Calculated properties

We ran r2SCAN+rVV10 on Bi on Se's site in α-GeSe (space group Pnma) and found that its Bader charge of the Bi atom (defect charge +1) is 0.24 e and its Bader charge of the Bi atom (defect charge -1) is -0.11 e.